Computed values

With DFT-HSE06, we obtain for NaLi2P (sodium lithium phosphide) (space group R3m) a calculated VBM–CBM gap of 1.23 eV.
Calculations on Pb2HfZrO6 (space group R3) with DD-RSH-CAM yield a calculated VBM–CBM gap of 4.59 eV.
With DFT-r2SCAN, we obtain for Li2GaAlSe4 (lithium gallium aluminum selenide) (space group I-42m) a calculated VBM–CBM gap of 2.18 eV.
Calculations on BaBi2Al2O7 (barium bismuth aluminum oxide) (space group R32) ((0001) in-plane biaxial strain of +0.75%) with TASK yield a calculated VBM–CBM gap of 5.03 eV.